Simulation summary

Within r²SCAN, V$_2$MnIr$_3$ in Cmmm is found to have a volume of 14 Å³ per atom. Ca$_2$YAgS$_4$ in P2/m was studied in r²SCAN, where its electron density of states mass equals 1.0 m_e, its effective density of conduction states at 300 K equals 2.7e+19 per cm³, its distance to the next conduction band equals 1.77 eV, its hole mass equals 0.90 m_e, its hole density of states mass equals 1.4 m_e and its effective density of valence states at 300 K equals 4.1e+19 per cm³.